Calculated properties

Compound, System, Theory, Remark, E_ads for reactive adsorption from the gas phase (negative if exothermic) [eV]
Ge(100)-(2×1) with one OH and one H on each dimer (OH all on the same side of the row) and adsorbed F2, "coverage 0.78 per nm², reacted: split into 2 × F (on Ge), 1 F-F bond opened", rev-vdW-DF2//r²SCAN+rVV10, not checked against measurements, -6.13
"CF2 adsorbed on bare tetragonal SrTiO3(001), SrO-ended", "coverage 0.83 per nm², reacted: split into CO (with O from the surface, on Sr), F (on Sr and Ti) and F (on Sr), 2 C-F bonds opened", r²SCAN+rVV10, not checked against measurements; the real surface's reconstruction is left out; other products may be lower, -4.96
CF2 on GaAs(100)-(2×2) whose outermost layer consists of As-S pairs, "coverage 0.78 per nm², reacted: its C on 1 As and 1 S, inserted into a surface bond, and in the surface 1 As-S bond opened", HSE06-D3//r²SCAN+rVV10, not checked against measurements; other products may be lower, -2.02
InMe3 adsorbed on bare anatase TiO2(001), "coverage 0.78 per nm², reacted: split into InCH3 (on O) and 2 × CH3 (on Ti), 2 In-C bonds opened", r²SCAN+rVV10, "not checked against measurements; the real surface's reconstruction is left out; the surface is metastable, as it has a lower form; other products may be lower", -2.66
acetic acid adsorbed on bare amorphous HfO2, "coverage 0.84 per nm², reacted: split into C2H3O2 (on Hf) and H (on O), 1 O-H bond opened", rev-vdW-DF2//r²SCAN+rVV10, "not checked against measurements; one small patch, and a learned potential made the glass; other products may be lower", -2.39
"InMe3 adsorbed on GaN(0001), with H on three in four of the top Ga atoms", "coverage 0.95 per nm², reacted: split into InCH3 (on Ga), CH3 (on Ga) and CH4 (with H from the surface, unbound), 2 In-C bonds opened", rev-vdW-DF2//r²SCAN+rVV10, not checked against measurements; the slab has an unscreened polarization field; other products may be lower, -2.71
"InMe3 adsorbed on Pt(111), with a quarter layer of O in fcc hollows (2×2)", "coverage 0.94 per nm², reacted: split into InCH3 (on O and Pt), CH3 (on Pt) and CH3 (on O), 2 In-C bonds opened", vdW-DF2, not checked against measurements; other products may be lower, -3.17
RuO4 on 1 ML Cl-capped Si(111) (one Cl atop each top Si), "coverage 0.87 per nm², reacted: split into RuO2Cl (with Cl from the surface, on Si) and 2 × O (on Si), 2 Ru-O bonds opened", r²SCAN+rVV10, not checked against measurements; other products may be lower, -5.14
In(CH3)3 adsorbed on the clean GaSb(110) surface, "coverage 0.63 per nm², reacted: split into InC2H6 (on Sb) and CH3 (on Ga), 1 In-C bond opened", RPBE-D3//r²SCAN+rVV10, the same calculation in r2SCAN+rVV10 missed its lab check, -1.37
B2H6 adsorbate on the clean (111) surface of palladium, "coverage 0.95 per nm², reacted: split into B2H5 (on Pd) and H (on Pd), 2 B-H bonds opened", vdW-DF2, the same calculation in r2SCAN+rVV10 missed its lab check; other products may be lower, -0.44
MeOH adsorbed on bare 4H-SiC(11-20), "coverage 0.93 per nm², reacted: split into CH3O (on Si) and H (on C), 1 O-H bond opened", ωB97M-V//r²SCAN+rVV10, the same calculation in r2SCAN+rVV10 missed its lab check; other products may be lower, -3.47
"Hf(NMe2)4 adsorbed on AlN(0001), with OH on three in four of the top Al atoms and H2O on the rest", "coverage 1.00 per nm², reacted: HfC8H26N4 (with H2 from the surface, on O), 1 C-H bond opened and 1 N-H bond formed", r²SCAN+rVV10, "not checked against measurements; the slab has an unscreened polarization field; the surface is metastable, as it has a lower form; other products may be lower", -2.19